At the ωB97X-D3(BJ) level, Pt(CH₃)₂(CO)₂ + SiH₄ → PtH(SiH₃)(CH₃)₂(CO)₂ (gas phase, oxidative addition) shows a Pt Hirshfeld charge (product) of 0.32 e. According to ωB97X-D3(BJ), Pt(CH₃)₂(CO) + NH₃ → PtH(CH₃)₂(NH₂)(CO) (gas phase, oxidative addition) (remark: a species has a lower, rearranged form) has a Pt Hirshfeld charge (product) of 0.41 e. According to ωB97X-D3(BJ), the gas-phase insertion Pt(MeCp)(CH3)3 + SiCl2 → Pt(SiCl2CH3)(MeCp)(CH3)2 has a Pt Hirshfeld charge (product) of 0.40 e and a Si Hirshfeld charge (product) of 0.24 e. At the ωB97X-D3(BJ) level, the insertion channel of the gas-phase SiH₂ + PtCl₂(CO)₂ reaction leading to Pt(SiH₂Cl)Cl(CO)₂ shows a Pt Hirshfeld charge (product) of 0.20 e and a Si Hirshfeld charge (product) of 0.18 e. At the ωB97X-D3(BJ) level, PtCl₂(CO)₂ + SiH₄ → PtH(SiH₃)Cl₂(CO)₂ (gas phase, oxidative addition) shows a Pt Hirshfeld charge (product) of 0.34 e. According to ωB97X-D3(BJ), Pt(CH₃)₂ + CH₃OH → PtH(CH₃O)(CH₃)₂ (gas phase, oxidative addition) has a Pt Hirshfeld charge (product) of 0.46 e. According to ωB97X-D3(BJ), the gas-phase oxidative addition Pt(PF3)3 + H2O → PtH(OH)(PF3)3 (remark: a species has a lower, rearranged form) has a Pt Hirshfeld charge (product) of 0.15 e. At the ωB97X-D3(BJ) level, the gas-phase insertion Pt(CH3)2(cod) + SiH2 → Pt(SiH2CH3)(CH3)(cod) (cod: 1,5-cyclooctadiene) shows a Pt Hirshfeld charge (product) of 0.24 e and a Si Hirshfeld charge (product) of 0.15 e.